Q: What does PET-OMat-S (machine-learned potential) give for orthorhombic La2Zn2Al4SiGe (space group Amm2, no. 38)?
A: The E_form is -0.45 eV per atom.

Task: estimate the DFT (PBEsol) result for rhombohedral Al2AsSb (space group R3m, no. 160).
Answer: harmonic average of the effective mass of holes over crystal directions 0.220 m₀, VRH shear modulus G 32.98 GPa, Young's modulus E in the Hill approximation 83.82 GPa, elastic modulus C11 110.0 GPa and elastic modulus C12 37.94 GPa

Task: estimate the r2SCAN+rVV10 result for tetragonal TiMo7 (space group P4/mmm, no. 123).
Answer: density of states N(E) averaged over approximately EF ± 0.2 eV 0.489 states/eV per atom

Q: What does PET-OMat-S (machine-learned potential) give for trigonal Al3PSb2 (space group P3m1, no. 156)?
A: The lowest q = 0 optical phonon frequency ν_opt (minus sign if imaginary) is 44.20 cm⁻¹.

Q: What does MACE-MPA-0 (machine-learned potential) give for monoclinic Rb4Pd2As3P (space group Pm, no. 6)?
A: The VRH shear modulus G is 10.67 GPa, the Young's modulus E in the Hill approximation is 27.69 GPa, the highest zone-center phonon frequency of the computed cell is 355.2 cm⁻¹, the excess enthalpy over a mechanical mixture of Cmcm Rb2PdP2 and Cmcm Rb2PdAs2 is -2.098 meV per atom, the Hill-averaged Poisson ratio is 0.297 and the longitudinal sound velocity vl (polycrystalline) is 2.935 km s⁻¹.

Q: What does SevenNet-0 (machine-learned potential) give for LuTiSbO6 (space group P312) (remark: without LO-TO splitting)?
A: The ω_max(Γ) is 649 cm⁻¹.

Q: What does DFT (PBEsol) give for rhombohedral Mg5SSe4 (space group R3m, no. 160)?
A: The harmonic average of the effective mass of holes over crystal directions is 0.611 m₀, the VRH shear modulus G is 15.52 GPa, the Young's modulus E in the Hill approximation is 42.13 GPa, the elastic modulus C11 is 75.21 GPa and the elastic modulus C12 is 38.53 GPa.

Q: What does PBE0 give for monoclinic La2LuScO6 (space group P21/c, no. 14)?
A: The computed Eg^dir is 6.851 eV.